Within MACE-MPA-0 (machine-learned potential), CrIrGa [#156] is found to have a lowest optical phonon frequency at Γ (imaginary shown as negative) of 88.14 cm⁻¹. SnY4S7 [P-3m1] (at 1.5 GPa) was studied in DFT-HSE06, where its theoretical minimum direct band gap equals 2.039 eV. Within DFT-PBEsol, MnPt2Sn [Fm-3m] is found to have a ΔEf of -0.32 eV per atom. TlInB₂O₆ [#148] ((112̄0)-plane biaxial strain: -2%) was studied in DFT-PBEsol, where its electron effective mass equals 0.45 m_0. In2SeS [P-6m2] (+1% biaxial strain in the (0001) plane) was studied in GW (G0W0 from PBE), where its theoretical minimum direct band gap equals 0.987 eV. Co4PtAl5 [P4/mmm] (+1.6% biaxial strain in the (001) plane) was studied in SG4, where its volume per atom equals 12.0 Å3/atom. LaMn₂GeSi [#107] was studied in DFT-PBEsol, where its ΔEf equals -0.53 eV per atom. Within DFT-PBEsol, Sr₂Co₃Sb₄ [#115] is found to have a lowest optical phonon frequency at Γ (imaginary shown as negative) of 52.49 cm⁻¹. Within DFT-PBEsol, LuMn₆Se₈ [#225] (uniaxial strain ε = -1% along [111]) (remark: not the ground state) is found to have a volume per atom of 28.0 Å3/atom. MnRuCl₆ [#12] (constrained to the MnRuBr₆ lattice) was studied in r2SCAN+rVV10, where its maximum local spin moment equals 4.536 μ_B. CF₂OS [#14] ((010)-plane biaxial strain: -2.25%) was studied in DFT (LDA), where its theoretical minimum direct band gap equals 3.297 eV. MgCdCoAs2O8 [P1] was studied in PBEsol+SOC, where its magnetic moment equals 0.23 μ_B/atom. Within PET-OMat-S (machine-learned potential), RhPt₂Cu₄Ni [#139] ((001)-plane biaxial strain: -1%) is found to have an E_strain of 1.199 meV atom⁻¹ and a direction-averaged in-plane stress σip (positive for tension) of -1.504 GPa. Within B1WC, Cd₂Zn₂STe₃ [#160] is found to have a theoretical energy gap of 0.92 eV. Within TPSS, NbAg₄ [#87] (remark: doubtful: it includes the strain energy of another functional's geometry) is found to have a ΔEf of 0.30 eV per atom. Within DFT-HSE06, Y₃ScIn₄ [#229] is found to have a theoretical energy gap of 0.00 eV. Ca₂CdO₃ [#71] was studied in DFT (LDA), where its volume per atom equals 13.0 Å3/atom. Within MACE-MPA-0 (machine-learned potential), MnCoBi3 [Cmmm] is found to have a ΔEf of 0.05 eV per atom. V₂OH₂F₂ [#15] (+2.4% [010]/[001] shear strain) was studied in DFT-PBEsol (remark: doubtful), where its mh* (harmonic average over directions) equals 5.223 m_0. Within PBEsol+SOC, BiFeO₃ [#161] (remark: not the ground state) is found to have a theoretical energy gap of 0.00 eV. CdZn4O5 [Immm] was studied in DFT-r2SCAN, where its ΔEf equals -1.46 eV per atom. Within MACE-MPA-0 (machine-learned potential), CdSnAsSb [#9] (uniaxial strain ε = -1% along [001]) is found to have a volume per atom of 32.4 Å3/atom. Within DFT-HSE06, CeGaO₃ [#221] (remark: doubtful: it includes the strain energy of another functional's geometry) is found to have a ΔEf of -2.90 eV per atom. HfCo4Ge6 [I-42m] was studied in MACE-MPA-0 (machine-learned potential), where its ΔEf equals -0.29 eV per atom.